Simulation summary

Formula	Symmetry	System	Method	Result
Heusler ScPd$_2$Al	-	(111) surface plane, top layer half a plane of Al, then Pd	DFT-r2SCAN	Δz of surface Al (positive away from the slab center) -0.29 angstrom
Heusler Rh$_2$MnSn	No. 225	(100) surface plane, top layer half a plane of MnSn, then 2 Rh	DFT-r2SCAN	Δz of surface Mn (positive away from the slab center) -0.15 angstrom; Δz of surface Sn (positive away from the slab center) -0.13 angstrom